First-principles data

formula  symmetry  functional  remark  relative energy E_rel (reference: Cm ordering) [meV per atom]
InGaAl₂N₃P  Imm2, No. 44  TPSSh  doubtful: it includes the strain energy of another functional's geometry  7.072